a-InGaZnO4 (low density, 4.75 g/cc), H atom (neighbours Ga at 1.60 Å (which has 3 O), Zn at 2.03 Å (4 O); nearest O at 2.49 and 2.70 Å) at an O vacancy holding one H (charge +1; as H on metal; the missing O was bonded to 2 In, 1 Ga and 1 Zn; nearest metals Zn at 2.1 Å, Ga at 2.2 Å, In at 2.6 Å, In at 2.7 Å and Ga at 3.3 Å) / r2SCAN (remark: such values missed their lab check, which had only other elements; a learned potential made the glass) / quadrupolar coupling C_Q(²H) 0.073 MHz / asymmetry ηQ of the quadrupole coupling tensor 0.12